DFT results

NiCuAl3 in P3m1; LDA; average DOS within approximately ±0.4 eV of the Fermi level: 0.198 states/eV per atom
(101) tetragonal CoNiSi4 surface in P4/mmm, #123, 12.3 Å film; PBE+rVV10L (remark: doubtful: it includes the strain energy of another functional's geometry); γ_surf: 1.60 J/m²